3C-SiC (F-43m) with V on 3.12% of the C sites (1.5×10²¹ cm⁻³), periodic array of neutral dopants, at the undoped r2SCAN lattice, site symmetry 3m, no spin-orbit coupling by r2SCAN (remark: not checked against measurements; its carriers are neither clearly free nor bound; the valence band edge is ill-defined) → computed mean energy of the minority-spin V d level in the gap (above the valence band edge) 0.770 eV, computed bottom of the minority-spin V d level in the gap (above the valence band edge) 0.57 eV, computed top of the minority-spin V d level in the gap (above the valence band edge) 0.900 eV, filling of the minority-spin V d level in the gap 100 %, share on V of the minority-spin V d level in the gap 42 %